The (010) surface of Pb4SnS2Se3 (Cm) (4.2 Å film) was studied in GGA-PBEsol, where its E$_{vac}$ − E$_{CBM}$ equals 3.28 eV.
a tetragonal ordered GaAs$_{0.4}$Sb$_{0.6}$(100) slab (I-4m2) (slab thickness = 8.4 Å) was studied in GGA-PBEsol, where its E$_{vac}$ − E$_{CBM}$ equals 4.09 eV.
an orthorhombic Na$_{5}$InO$_{4}$(010) slab (Pmmn) (slab thickness = 11.4 Å) was studied in HISS, where its E$_{vac}$ − E$_{CBM}$ equals 1.60 eV.
a trigonal silver indium selenide(11-20) slab (P3m1) (slab thickness = 6.4 Å) was studied in GGA-PBEsol, where its E$_{vac}$ − E$_{CBM}$ equals 4.57 eV.
Within HLE16, a cubic PbTe$_{2}$(001) slab (Pa-3) (slab thickness = 15.3 Å) is found to have an E$_{vac}$ − E$_{CBM}$ of 4.44 eV.
an orthorhombic ordered Ga$_{0.5}$Al$_{0.5}$N(010) slab (Pna2$_{1}$) (slab thickness = 9.4 Å) was studied in HSE06 hybrid DFT (remark: doubtful: the run may have ended in a false, metastable or unconverged electronic or spin state), where its E$_{vac}$ − E$_{CBM}$ equals 2.88 eV.
Within DFT-LDA, a sheet of tetragonal CaFAt (P4/nmm) (1L) is found to have an E$_{vac}$ − E$_{CBM}$ of 2.91 eV.
a trigonal CsPbTlBr$_{6}$(11-20) slab (P312) (slab thickness = 7.5 Å) was studied in GGA-PBEsol, where its E$_{vac}$ − E$_{CBM}$ equals 4.82 eV.
a monoclinic ordered CdS$_{0.2}$Te$_{0.8}$(010) slab (Cm) (slab thickness = 6.8 Å) was studied in DFT-LDA, where its E$_{vac}$ − E$_{CBM}$ equals 4.14 eV.
A (100) film of BaZrN$_{2}$ (thickness ≈ 10 Å, Ca substituted for the outermost Ba) was studied in GGA-PBEsol, where its E$_{vac}$ − E$_{CBM}$ equals 1.79 eV.
The (001) surface of CsHg2GaTe4 (I222) (9.4 Å film) was studied in rMS-RPBEl, where its E$_{vac}$ − E$_{CBM}$ equals 3.39 eV.
A sheet of monoclinic PtSe$_{2}$Br$_{2}$ (C2/m) (2 layers thick) was studied in r2SCAN+rVV10, where its E$_{vac}$ − E$_{CBM}$ equals 5.33 eV.